Computed values

Ge1 Hf1 O8 Zr2 in #2 (superlattice period 2 + 2) was studied in r2SCAN meta-GGA, where its density equals 7.062 g/cm^3, its avg. NN distance rNN equals 1.914 angstrom, its unit-cell edge length a equals 6.286 angstrom, its cell parameter along the b axis equals 6.363 angstrom, its unit-cell parameter c equals 7.163 angstrom and its average distance between Ge and its 4 nearest neighbours equals 1.793 angstrom.
Within HSE06 hybrid DFT, Cd1 K2 Pb1 Rb2 Sn1 Zn1 in #8 (superlattice period 1 + 1) is found to have a ΔEf of -0.18 eV/atom.